DFT results

At the r²SCAN + T-matrix and Boltzmann transport level, Re incorporated on the C sublattice in 4H-silicon carbide in No. 186 (4H phase, Re displaced from the quasi-cubic C site on relaxation, +3 charge state, without phonon-electron scattering, isotropic average) (remark: this method missed its lab check on dopants that give free carriers; the defect's scattering is probably a little low) shows a defect concentration giving ΔκL/κL,0 = −10% at 300 K of 8e+17 per cm³ and a defect concentration giving ΔκL/κL,0 = −50% at 300 K of 1.7e+19 per cm³.